First-principles data

Formula, Space group, Functional, Result
CsTi4Cu2Bi2, P4/mmm, r²SCAN, atomic volume 24.4 Å^3/atom
CaYH3F, R3m, r²SCAN, magnetization M 0.08 μ_B/atom
Li4IrH3, P-6m2, r²SCAN, magnetization M 0.01 μ_B/atom
Nb2CS MAX phase, P63/mmc, linear response in PBEsol, electron-phonon interaction constant λ 0.64